Simulation summary

A pair made of a Sn dopant on a Hf site and a Sc dopant on a Hf site (Sn<sub>Hf</sub>–Sc<sub>Hf</sub>) in monoclinic HfO<sub>2</sub> [#14] (charge 0, spin 1/2, about C1 symmetry, nucleus: O with 3 Hf at 2.04 to 2.19 Å, 2.69 Å from the atom with the most spin) was studied in DD-PBE0 on HSE06 geometries, where its isotropic ¹⁷O hyperfine constant A<sub>iso</sub> equals -11.1 MHz, its uniaxial hyperfine constant b of the oxygen-17 nucleus (A∥ = a + 2b) equals -10.7 MHz and its Voronoi spin population of the atom equals 0.061 electrons.